We ran PBEsol on HSE06 geometries on the complex formed by Y substituting for Zr and an O vacancy (YZr–VO) in ordered Hf0.5Zr0.5O2 (Pc) (polar orthorhombic phase, Hf and Zr in alternate (001) planes, charge 0, spin 1/2, on the O site with 1 Hf and 2 Zr at a mean 2.11 Å, about C1 symmetry, nucleus: O with 2 Zr at 2.10 to 2.36 Å and 2 Hf at 2.17 to 2.20 Å, 2.2 Å from the atom with the most spin) and found that its isotropic ¹⁷O hyperfine constant A_iso is -10.3 MHz, its ¹⁷O dipolar hyperfine coupling T (A∥ = a_iso + 2T) is -4.37 MHz and its ∫(ρ↑ − ρ↓) dV over the atom's Voronoi cell is 0.069 electrons.
When the complex formed by Ga substituting for Mg and a Mg vacancy (GaMg–VMg) in B1 MgO (charge +2, spin 3/2, about C2v symmetry, nucleus: O with 6 Mg at 2.08 to 2.14 Å, 2.95 Å from the atom with the most spin, mean of 4 alike) is calculated with PBEsol on HSE06 geometries, the isotropic ¹⁷O hyperfine constant A_iso is -0.21 MHz, the ¹⁷O dipolar hyperfine coupling T (A∥ = a_iso + 2T) is -1.67 MHz, the quadrupolar coupling constant χ of oxygen-17 is -0.47 MHz and the ∫(ρ↑ − ρ↓) dV over the atom's Voronoi cell is 0.035 electrons.
We ran DD-PBE0 on HSE06 geometries on the complex formed by Al substituting for Hf and Sc substituting for Hf (AlHf–ScHf) in o-HfO2 (Pca21) (charge -1, spin 1/2, about C1 symmetry, nucleus: O with 1 Al at 1.99 Å and 2 Hf at 2.05 to 2.17 Å, 2.32 Å from the atom with the most spin) (remark: this charge is never the stable one; the electron may be partly the host's own) and found that its isotropic ¹⁷O hyperfine constant A_iso is -41.3 MHz, its ¹⁷O dipolar hyperfine coupling T (A∥ = a_iso + 2T) is -33.3 MHz, its quadrupolar coupling constant χ of oxygen-17 is -2.30 MHz and its ∫(ρ↑ − ρ↓) dV over the atom's Voronoi cell is 0.199 electrons.
We ran PBEsol on HSE06 geometries on the complex formed by Nb substituting for Zr and Y substituting for Zr (NbZr–YZr) in monoclinic ZrO2 (P21/c) (charge +1, spin 1/2, about C1 symmetry, nucleus: O with 3 Zr at 2.03 to 2.17 Å, 2.77 Å from the atom with the most spin) and found that its isotropic ¹⁷O hyperfine constant A_iso is -5.93 MHz, its ¹⁷O dipolar hyperfine coupling T (A∥ = a_iso + 2T) is -12.8 MHz, its quadrupolar coupling constant χ of oxygen-17 is -1.38 MHz and its ∫(ρ↑ − ρ↓) dV over the atom's Voronoi cell is 0.083 electrons.
We ran PBEsol on HSE06 geometries on the complex formed by C substituting for O and Ga substituting for In (CO–GaIn) in cubic In2O3 (charge +3, spin 1/2, on the In site with 6 O at a mean 2.19 Å, about C1 symmetry, nucleus: O with 4 In at 2.13 to 2.34 Å, 2.13 Å from the atom with the most spin) (remark: probably depends on the cell's size) and found that its isotropic ¹⁷O hyperfine constant A_iso is -48.9 MHz, its ¹⁷O dipolar hyperfine coupling T (A∥ = a_iso + 2T) is -1.98 MHz, its quadrupolar coupling constant χ of oxygen-17 is 3.17 MHz and its ∫(ρ↑ − ρ↓) dV over the atom's Voronoi cell is 0.025 electrons.
When Fe substituting for Hf (FeHf) in HfSiO4 (I41/amd) (charge +1, spin 7/2, about C1 symmetry, nucleus: O with 1 Si at 1.63 Å, 1 Fe at 1.98 Å and 1 Hf at 2.26 Å, 1.98 Å from the atom with the most spin) is calculated with r2SCAN on HSE06 geometries (remark: in a test radical the isotropic part was over 25% off the all-electron value), the isotropic ¹⁷O hyperfine constant A_iso is -13.6 MHz and the ¹⁷O dipolar hyperfine coupling T (A∥ = a_iso + 2T) is -1.48 MHz.
We ran hybrid DFT (HSE06) on S on O's site next to a vacancy of Zn in wurtzite ZnO (P63mc) (charge +1, spin 1/2, about C1 symmetry, nucleus: O with 1 S at 1.63 Å and 2 Zn at 2.09 to 2.14 Å, 1.63 Å from the atom with the most spin) and found that its isotropic ¹⁷O hyperfine constant A_iso is -10.0 MHz, its ¹⁷O dipolar hyperfine coupling T (A∥ = a_iso + 2T) is -16.3 MHz, its quadrupolar coupling constant χ of oxygen-17 is -10.5 MHz, its quadrupole asymmetry parameter is 0.25, its ∫(ρ↑ − ρ↓) dV over the atom's Voronoi cell is 0.086 electrons and its net s-electron spin within the atom's projector augmented-wave sphere is 0.002 electrons.
We ran r2SCAN on HSE06 geometries on La on Al's site next to interstitial Cu in alpha-Al2O3 (R-3c) (charge +3, spin 1, about C1 symmetry, nucleus: O with 4 Al at 1.89 to 2.16 Å and 1 Cu at 1.93 Å, 1.93 Å from the atom with the most spin) (remark: in a test radical the isotropic part was over 25% off the all-electron value) and found that its isotropic ¹⁷O hyperfine constant A_iso is -21.1 MHz and its ¹⁷O dipolar hyperfine coupling T (A∥ = a_iso + 2T) is -13.8 MHz.
We ran PBEsol on HSE06 geometries on Re on Si's site in α-quartz SiO2 (P3221) (charge 0, spin 1/2, about C2 symmetry, nucleus: O with 2 Si at 1.61 to 1.62 Å, 3.47 Å from the atom with the most spin, mean of 2 alike) and found that its isotropic ¹⁷O hyperfine constant A_iso is -0.80 MHz, its ¹⁷O dipolar hyperfine coupling T (A∥ = a_iso + 2T) is -0.33 MHz, its quadrupolar coupling constant χ of oxygen-17 is -5.23 MHz and its ∫(ρ↑ − ρ↓) dV over the atom's Voronoi cell is 0.001 electrons.
We ran hybrid DFT (HSE06) on the complex formed by Al substituting for Y and an interstitial H atom (Al_Y–H_i) in C-type Y2O3 (charge 0, spin 1/2, on the Y site with 6 O at a mean 2.28 Å, about C1 symmetry, nucleus: O with 4 Y at 2.25 to 2.29 Å, 2.59 Å from the atom with the most spin) (remark: this charge is never the stable one) and found that its isotropic ¹⁷O hyperfine constant A_iso is -11.8 MHz, its ¹⁷O dipolar hyperfine coupling T (A∥ = a_iso + 2T) is -6.41 MHz, its quadrupolar coupling constant χ of oxygen-17 is -0.81 MHz, its quadrupole asymmetry parameter is 0.25, its ∫(ρ↑ − ρ↓) dV over the atom's Voronoi cell is 0.036 electrons and its net s-electron spin within the atom's projector augmented-wave sphere is 0.002 electrons.
We ran r2SCAN on HSE06 geometries on Ag substituting for Ge (AgGe) in rutile GeO2 (P42/mnm) (charge -1, spin 1, about D2h symmetry, nucleus: O with 2 Ge at 1.82 to 1.84 Å and 1 Ag at 2.06 Å, 2.06 Å from the atom with the most spin, mean of 4 alike) (remark: in a test radical the isotropic part was over 25% off the all-electron value) and found that its isotropic ¹⁷O hyperfine constant A_iso is -43.2 MHz and its ¹⁷O dipolar hyperfine coupling T (A∥ = a_iso + 2T) is -15.2 MHz.
We ran DD-PBE0 on HSE06 geometries on the complex formed by Al substituting for Ga and Fe substituting for Ga (AlGa–FeGa) in beta-Ga2O3 (charge 0, spin 5/2, on the Ga site with 6 O at a mean 2.00 Å and the Ga site with 6 O at a mean 2.00 Å, about C1 symmetry, nucleus: O with 1 Ga at 1.84 Å, 1 Al at 1.89 Å and 1 Fe at 1.96 Å, 1.96 Å from the atom with the most spin) and found that its isotropic ¹⁷O hyperfine constant A_iso is -12.9 MHz, its ¹⁷O dipolar hyperfine coupling T (A∥ = a_iso + 2T) is -2.61 MHz, its quadrupolar coupling constant χ of oxygen-17 is 3.96 MHz and its ∫(ρ↑ − ρ↓) dV over the atom's Voronoi cell is 0.137 electrons.